First-principles data

| Compound | System | Functional | Remark | Result |
|---|---|---|---|---|
| a shorted capacitor of wurtzite Al0.67Sc0.33N (0001) on Pt(111) and under Pd(111) | 8 cation planes thick, ordered alloy with zigzag chains of the rarer cation, fcc Pt and fcc Pd strained to fit the film, abrupt single-domain model, at the bottom electrode | LDA on r2SCAN+rVV10 geometries | the same calculation in r2SCAN+rVV10 missed its lab check; includes any change in the interface's bonding | Δφ_Bn on switching P from pointing toward the electrode to pointing away from it -0.29 eV |
| shorted metal-ferroelectric-metal structure of Pca2_1 Hf₀.₅Zr₀.₅O₂(111) with Ru(0001) as top and bottom electrodes | 6 cation planes thick, ordered alloy, hcp Ru strained to fit the film, abrupt single-domain model, polarization counted from cubic fluorite, with Al in place of the metal of the electrode's first plane at its top interface, at the bottom electrode | LDA on r2SCAN+rVV10 geometries | the same calculation in r2SCAN+rVV10 missed its lab check; includes any change in the interface's bonding | Δφ_Bn on switching P from pointing toward the electrode to pointing away from it -0.28 eV |
| a shorted capacitor of polar (Pca21) ZrO2 (111) between Ru(0001) electrodes | 6 cation planes thick, hcp Ru strained to fit the film, abrupt single-domain model, polarization counted from cubic fluorite, with 1/2 O removed and 1/2 F added for each outermost cation at its top interface, at the bottom electrode | PBEsol on r2SCAN+rVV10 geometries | the same calculation in r2SCAN+rVV10 missed its lab check; includes any change in the interface's bonding | Δφ_Bn on switching P from pointing toward the electrode to pointing away from it -0.25 eV |
| a shorted capacitor of polar (Pca21) Hf0.5Zr0.5O2 (001) between Ti-ended TiN(111) electrodes | 8 cation planes thick, ordered alloy, rock-salt TiN strained to fit the film, single domain, polarization counted from cubic fluorite, with Si in place of all the outermost cations at its top interface, at the top electrode | RPBE on r2SCAN+rVV10 geometries | the same calculation in r2SCAN+rVV10 missed its lab check; an interface reacted; includes any change in the interface's bonding | Δφ_Bn on switching P from pointing toward the electrode to pointing away from it 1.06 eV |
| shorted MIM structure with nickel-terminated NiAl(001) plates and a (001)-oriented P4mm PbZr₀.₅Ti₀.₅O₃ insulator | 17 cation planes thick, ending in (Zr,Ti)O2, ordered alloy, CsCl-type NiAl strained to fit the film, abrupt single-domain model | r2SCAN+rVV10 | this method missed its lab check; carriers spilled into the film in r2SCAN+rVV10, so barriers and fields reflect a pinned band edge, not the interface; includes any change in the interface's bonding | Δφ_Bn on switching P from pointing toward the electrode to pointing away from it 1.41 eV; effective screening length 0.088 Å |
| short-circuited TiN(111)/Pca2_1-HfO₂(001)/TiN(111) heterostructure with each electrode terminated by its Ti plane | 10 cation planes thick, rock-salt TiN strained to fit the film, abrupt single-domain model, polarization counted from cubic fluorite | PBEsol on r2SCAN+rVV10 geometries | the same calculation in r2SCAN+rVV10 missed its lab check; includes any change in the interface's bonding | Δφ_Bn on switching P from pointing toward the electrode to pointing away from it -0.09 eV |
| wurtzite AlN(0001) capacitor with Ru(0001) electrodes under short-circuit boundary conditions | 8 cation planes thick, hcp Ru strained to fit the film, abrupt single-domain model, with 1/3 N added for each outermost cation at its top interface, at the bottom electrode | TASK on r2SCAN+rVV10 geometries | the same calculation in r2SCAN+rVV10 missed its lab check; includes any change in the interface's bonding | Δφ_Bn on switching P from pointing toward the electrode to pointing away from it -0.08 eV |
| shorted metal-ferroelectric-metal structure of Pca2_1 Hf₀.₅Zr₀.₅O₂(001) with Ni(111) as top and bottom electrodes | 8 cation planes thick, ordered alloy, fcc Ni strained to fit the film, abrupt single-domain model, polarization counted from cubic fluorite | LDA on r2SCAN+rVV10 geometries | the same calculation in r2SCAN+rVV10 missed its lab check; includes any change in the interface's bonding | Δφ_Bn on switching P from pointing toward the electrode to pointing away from it -0.67 eV |
| a shorted capacitor of polar (Pca21) ZrO2 (001) between Ti-ended TiN(111) electrodes | 8 cation planes thick, rock-salt TiN strained to fit the film, abrupt single-domain model, polarization counted from cubic fluorite, with 1 O added for each outermost cation at its top interface, at the bottom electrode | PBEsol on r2SCAN+rVV10 geometries | the same calculation in r2SCAN+rVV10 missed its lab check; includes any change in the interface's bonding | Δφ_Bn on switching P from pointing toward the electrode to pointing away from it 0.30 eV |
| shorted metal-ferroelectric-metal structure of Pca2_1 ZrO₂(001) with W(110) as top and bottom electrodes | 8 cation planes thick, bcc W strained to fit the film, abrupt single-domain model, polarization counted from cubic fluorite, with 1/2 F added for each outermost cation at its top interface, at the top electrode | PBEsol with a finer k-mesh on r2SCAN+rVV10 geometries | the same calculation in r2SCAN+rVV10 missed its lab check; includes any change in the interface's bonding | Δφ_Bn on switching P from pointing toward the electrode to pointing away from it -0.42 eV |
| a shorted capacitor of wurtzite Al0.67Sc0.33N (0001) between Ru(0001) electrodes | 8 cation planes thick, ordered alloy with zigzag chains of the rarer cation, hcp Ru strained to fit the film, abrupt single-domain model, with 1/3 N removed for each outermost cation at its top interface, at the top electrode | RPBE on r2SCAN+rVV10 geometries | the same calculation in r2SCAN+rVV10 missed its lab check; includes any change in the interface's bonding | Δφ_Bn on switching P from pointing toward the electrode to pointing away from it 0.45 eV |
| wurtzite-phase AlN(0001) layer between two platinum (111) contacts held at the same potential | 8 cation planes thick, fcc Pt strained to fit the film, abrupt single-domain model, with 1/3 N removed and 1/3 O added for each outermost cation at its top interface, at the top electrode | PBEsol with a finer k-mesh on r2SCAN+rVV10 geometries | the same calculation in r2SCAN+rVV10 missed its lab check; an electrode reconstructed; includes any change in the interface's bonding | Δφ_Bn on switching P from pointing toward the electrode to pointing away from it 0.66 eV |
| wurtzite-phase Zn₀.₆₇Mg₀.₃₃O(0001) layer between two tantalum (110) contacts held at the same potential | 8 cation planes thick, ordered alloy with zigzag chains of the rarer cation, bcc Ta strained to fit the film, single domain | RPBE on r2SCAN+rVV10 geometries | the same calculation in r2SCAN+rVV10 missed its lab check; an interface reacted; carriers spilled into the film in r2SCAN+rVV10, so barriers and fields reflect a pinned band edge, not the interface; includes any change in the interface's bonding | Δφ_Bn on switching P from pointing toward the electrode to pointing away from it -0.07 eV |
| wurtzite-phase AlN(0001) layer between two chromium (001) contacts held at the same potential | 8 cation planes thick, bcc Cr strained to fit the film, abrupt single-domain model | spin-polarized r2SCAN+rVV10 on geometries relaxed without spin | the same calculation in r2SCAN+rVV10 missed its lab check; sensitive to spin; includes any change in the interface's bonding | Δφ_Bn on switching P from pointing toward the electrode to pointing away from it 0.16 eV |
| a shorted capacitor of wurtzite Ga0.67Sc0.33N (0001) between Zr-ended ZrN(111) electrodes | 8 cation planes thick, ordered alloy with zigzag chains of the rarer cation, rock-salt ZrN strained to fit the film, single domain | PBEsol with a finer k-mesh on r2SCAN+rVV10 geometries | the same calculation in r2SCAN+rVV10 missed its lab check; an interface reacted; carriers spilled into the film in r2SCAN+rVV10, so barriers and fields reflect a pinned band edge, not the interface; includes any change in the interface's bonding | Δφ_Bn on switching P from pointing toward the electrode to pointing away from it -1.10 eV |
| shorted metal-ferroelectric-metal structure of Pca2_1 HfO₂(001) with W(110) as top and bottom electrodes | 8 cation planes thick, bcc W strained to fit the film, abrupt single-domain model, polarization counted from cubic fluorite, with 1/2 N added for each outermost cation at its top interface, at the top electrode | r2SCAN+rVV10 | this method missed its lab check; includes any change in the interface's bonding | Δφ_Bn on switching P from pointing toward the electrode to pointing away from it 0.00 eV; effective screening length 0.000 Å |
| shorted metal-ferroelectric-metal structure of Pca2_1 HfO₂(001) with Mo(110) as top and bottom electrodes | 8 cation planes thick, bcc Mo strained to fit the film, abrupt single-domain model, polarization counted from cubic fluorite, with 1/2 O removed and 1/2 N added for each outermost cation at its top interface, at the bottom electrode | RPBE on r2SCAN+rVV10 geometries | the same calculation in r2SCAN+rVV10 missed its lab check; includes any change in the interface's bonding | Δφ_Bn on switching P from pointing toward the electrode to pointing away from it -0.53 eV |
| WN(0001)/w-Al₀.₈₆B₀.₁₄N(0001)/WN(0001) junction in short circuit with N termination of both electrodes | 8 cation planes thick, ordered alloy with zigzag chains of the rarer cation, NiAs-type WN strained to fit the film, abrupt single-domain model | PBEsol with a finer k-mesh on r2SCAN+rVV10 geometries | the same calculation in r2SCAN+rVV10 missed its lab check; the electrode is strained by up to 5.5%; an electrode reconstructed; includes any change in the interface's bonding | Δφ_Bn on switching P from pointing toward the electrode to pointing away from it -0.45 eV |
| a shorted capacitor of polar (Pca21) ZrO2 (001) between Ni-ended NiSi2(001) electrodes | 8 cation planes thick, fluorite-type NiSi2 strained to fit the film, abrupt single-domain model, polarization counted from cubic fluorite | PBEsol with a finer k-mesh on r2SCAN+rVV10 geometries | the same calculation in r2SCAN+rVV10 missed its lab check; the electrode is strained by up to 5.8%; includes any change in the interface's bonding | Δφ_Bn on switching P from pointing toward the electrode to pointing away from it -0.54 eV |
| a shorted capacitor of polar (Pca21) Hf0.5Zr0.5O2 (111) between Pt(111) electrodes | 6 cation planes thick, ordered alloy, fcc Pt strained to fit the film, abrupt single-domain model, polarization counted from cubic fluorite, with 1/2 O removed and 1/2 N added for each outermost cation at its top interface, at the bottom electrode | LDA on r2SCAN+rVV10 geometries | the same calculation in r2SCAN+rVV10 missed its lab check; an electrode reconstructed; includes any change in the interface's bonding | Δφ_Bn on switching P from pointing toward the electrode to pointing away from it 0.06 eV |
| T-phase (P4mm) PbTiO₃ (001) layer between two grounded Au (001) contacts | 17 cation planes thick, ending in TiO2, fcc Au strained to fit the film, abrupt single-domain model | r2SCAN+rVV10 | this method missed its lab check; the electrode is strained by up to 5.7%; sensitive to the k-mesh; a band edge is near the Fermi level in r2SCAN+rVV10, so carriers may spill into the film; includes any change in the interface's bonding | Δφ_Bn on switching P from pointing toward the electrode to pointing away from it 0.90 eV; effective screening length 0.054 Å |
| shorted parallel-plate capacitor made of (0001)-oriented WZ Zn₀.₆₇Mg₀.₃₃O and (001)-oriented, aluminum-terminated IrAl electrodes | 8 cation planes thick, ordered alloy with zigzag chains of the rarer cation, CsCl-type IrAl strained to fit the film, single domain | PBEsol with a finer k-mesh on r2SCAN+rVV10 geometries | the same calculation in r2SCAN+rVV10 missed its lab check; the electrode is strained by up to 6.2%; an interface reacted; a band edge is near the Fermi level in r2SCAN+rVV10, so carriers may spill into the film; includes any change in the interface's bonding | Δφ_Bn on switching P from pointing toward the electrode to pointing away from it -0.55 eV |
| shorted metal-ferroelectric-metal structure of Pca2_1 HfO₂(001) with Ag(111) as top and bottom electrodes | 8 cation planes thick, fcc Ag strained to fit the film, abrupt single-domain model, polarization counted from cubic fluorite | RPBE on r2SCAN+rVV10 geometries | the same calculation in r2SCAN+rVV10 missed its lab check; includes any change in the interface's bonding | Δφ_Bn on switching P from pointing toward the electrode to pointing away from it 0.04 eV |
| wurtzite-phase Ga₀.₆₇Sc₀.₃₃N(0001) layer between two palladium (111) contacts held at the same potential | 8 cation planes thick, ordered alloy with zigzag chains of the rarer cation, fcc Pd strained to fit the film, abrupt single-domain model | spin-polarized r2SCAN+rVV10 on geometries relaxed without spin | the same calculation in r2SCAN+rVV10 missed its lab check; includes any change in the interface's bonding | Δφ_Bn on switching P from pointing toward the electrode to pointing away from it 0.16 eV |
| a shorted capacitor of polar (Pca21) Hf0.5Zr0.5O2 (001) between O-ended IrO2(100) electrodes | 8 cation planes thick, ordered alloy, rutile IrO2 strained to fit the film, abrupt single-domain model, polarization counted from cubic fluorite, with 1 O added for each outermost cation at its top interface, at the top electrode | TASK on r2SCAN+rVV10 geometries | the same calculation in r2SCAN+rVV10 missed its lab check; carriers spilled into the film in r2SCAN+rVV10, so barriers and fields reflect a pinned band edge, not the interface; includes any change in the interface's bonding | Δφ_Bn on switching P from pointing toward the electrode to pointing away from it -1.35 eV |
| a shorted capacitor of tetragonal (P4mm) PbTiO3 (001) between Co-ended CoAl(001) electrodes | 16 cation planes thick, ending in TiO2 below and PbO above, CsCl-type CoAl strained to fit the film, abrupt single-domain model, at the bottom electrode | RPBE on r2SCAN+rVV10 geometries | the same calculation in r2SCAN+rVV10 missed its lab check; carriers spilled into the film in r2SCAN+rVV10, so barriers and fields reflect a pinned band edge, not the interface; sensitive to spin; includes any change in the interface's bonding | Δφ_Bn on switching P from pointing toward the electrode to pointing away from it 1.07 eV |
| wurtzite-phase Al₀.₆₇Sc₀.₃₃N(0001) layer between two platinum (111) contacts held at the same potential | 8 cation planes thick, ordered alloy with zigzag chains of the rarer cation, fcc Pt strained to fit the film, single domain, with 1/3 F added for each outermost cation at its top interface, at the top electrode | PBEsol with a finer k-mesh on r2SCAN+rVV10 geometries | the same calculation in r2SCAN+rVV10 missed its lab check; an interface reacted; includes any change in the interface's bonding | Δφ_Bn on switching P from pointing toward the electrode to pointing away from it 1.03 eV |
| a shorted capacitor of wurtzite Al0.67Sc0.33N (0001) between Mo(110) electrodes | 8 cation planes thick, ordered alloy with zigzag chains of the rarer cation, bcc Mo strained to fit the film, abrupt single-domain model, with Al in place of the metal of the electrode's first plane at its top interface, at the top electrode | r2SCAN+rVV10 | this method missed its lab check; an electrode reconstructed; includes any change in the interface's bonding | Δφ_Bn on switching P from pointing toward the electrode to pointing away from it -0.65 eV; effective screening length -0.026 Å |
| shorted metal-ferroelectric-metal structure of Pca2_1 Hf₀.₅Zr₀.₅O₂(001) with W(110) as top and bottom electrodes | 8 cation planes thick, ordered alloy, bcc W strained to fit the film, abrupt single-domain model, polarization counted from cubic fluorite, with 1/6 O added for each outermost cation at its top interface, at the top electrode | RPBE on r2SCAN+rVV10 geometries | the same calculation in r2SCAN+rVV10 missed its lab check; includes any change in the interface's bonding | Δφ_Bn on switching P from pointing toward the electrode to pointing away from it -0.43 eV |